crystal; system; theory; remark; hole capture barrier from Marcus theory (initial charge state +6) [eV]
hexagonal La2O3; nitrogen dopant on an oxygen site, net spin 0 μB at charge +7 and 1 μB at charge +6, in a metastable form at charge +6; HISS; "it has rearranged away from the named sites; one charge is never the lowest (negative U); an unsure charge correction; the host also self-traps holes; such barriers missed their lab check, and real ones can be far lower"; 1.83